Calculated properties

VH₂ (111) (Fm3̄m)/GaAs (111)B (F4̄3m)
functional: r²SCAN+rVV10
remark: this method failed a lab check: work of separation
work of separation: 1.06 J/m²